[DFT-r2SCAN] Ba4Hf3O10 [I4/mmm]: temperature derivative of thermal pressure in the a direction at 300 K = 3.0 MPa/K, compressive thermal stress along b per unit temperature rise in a fixed cell at 300 K = 3.0 MPa/K, c-axis thermal pressure coefficient at 300 K = 3.3 MPa/K